aluminum nitride, complex formed by Al-site Mg and Al-site Zr (MgAl–ZrAl), charge +1, spin 1/2, about Cs symmetry, nucleus: N with 4 Al at 1.89 Å, 2.89 Å from the atom with the most spin, mean of 2 alike by r²SCAN on HSE06 geometries (remark: in a test radical the isotropic part was over 25% off the all-electron value) => isotropic ¹⁴N hfcc 3.86 MHz, axial part b of the ¹⁴N hyperfine interaction (A∥ = a_iso + 2b) 3.65 MHz